DFT results

DFT (r2SCAN) run on TaZr₃N₂ (2 2 1) (space group Cmcm) finished: surface energy σ = 2.5 J/m^2
DFT (r2SCAN) run on AlAgSrGe₂ (1 0 5) (space group I4̄m2) finished: surface energy σ = 0.6 J/m^2
DFT (r2SCAN) run on Cd₇Mg₈AgTe₁₆ (2 0 1) (space group P4̄) finished: surface energy σ = 0.4 J/m^2
DFT (r2SCAN) run on Zr₂Mg₆C (0001) (space group R3̄m) finished: surface energy σ = 0.7 J/m^2
r2SCAN+rVV10 run on cubic TiSrO₃ (1 1 0) (remark: may be polar) finished: surface energy σ = 4.0 J/m^2
DFT (r2SCAN) run on RuAg₂₃LiSb₇O₃₂ (1 1 0) (space group C2) (remark: perhaps lowered by a distortion) finished: surface energy σ = 0.7 J/m^2
DFT (r2SCAN) run on Ac3GeN (space group Pm-3m), (110) surface (remark: perhaps lowered by a distortion) finished: surface energy σ = 0.5 J/m^2
DFT (r2SCAN) run on Pb₃La₂Sr₃ (101̄2) (space group P6₃/mcm) finished: surface energy σ = 0.7 J/m^2
DFT (r2SCAN) run on Rb₂GeBr₄ (0 1 0) (space group Pnma) finished: surface energy σ = 0.1 J/m^2
DFT (r2SCAN) run on PaCuSr₂O₆ (1 1 0) (space group P2₁/c) finished: surface energy σ = 1.1 J/m^2
DFT (r2SCAN) run on Ga₄InSb₅ (1 0 0) (space group I4̄) finished: surface energy σ = 0.6 J/m^2
r2SCAN+rVV10 run on Bi₄In₃Rh₃ (1 1 0) (space group Im3̄m) finished: surface energy σ = 0.7 J/m^2
DFT (r2SCAN) run on Tl2Ti2O5 (space group C2/m), (001) surface finished: surface energy σ = 0.1 J/m^2
DFT (r2SCAN) run on Nb₆O (1̄ 1 2) (space group P1̄) finished: surface energy σ = 2.2 J/m^2
DFT (r2SCAN) run on AlCo₂B₂ (1 3 1) (space group Cmmm) finished: surface energy σ = 1.9 J/m^2
DFT (LDA) run on TlScHf2N2 (space group P63/mmc), (10-10) surface finished: surface energy σ = 1.7 J/m^2